Computed values

Calculations on wurtzite Al₀.₇₅Sc₀.₂₅N with silicon substituted on 6.25% of cation sites and a compensating cation-vacancy concentration of 2.08% of cation sites ((0001) film at +3% biaxial strain, one quasi-random Al32Sc12Si3N48 cell, lowest unconstrained path found for polarization reversal in 48 formula units) with r2SCAN+rVV10 yield a V‡ per cation site of 22.65 Å3, a c/a (TS) of 1.444 and a calculated band gap (at the transition state) of 2.95 eV.